At the LAK on r2SCAN geometries level, InAlP2 (P-4m2) doped with carbon to 6.8×10²⁰ cm⁻³ (6.25% of the indium sites) (chemically ordered alloy, supercell of neutral dopants, lattice constants from undoped r2SCAN, m dopant site, SOC not included) (remark: not checked against measurements; another form is close in energy, and other methods may prefer it) shows an energy of the conduction-band valley at fractional position 0.21 along the Γ→Z line relative to the conduction-band minimum, undoped host of 0.137 eV and an undoped-host energy of the conduction-band valley at R measured from the conduction band minimum of 0.323 eV.